Q: What does r2SCAN give for an isolated Sn solute atom in 211 MAX phase Zr2AlC?
A: The heat of solution of Sn on Al's site at saturation is -0.44 eV and the change of volume by one atom of Sn on Al's site is 2.2 Å³.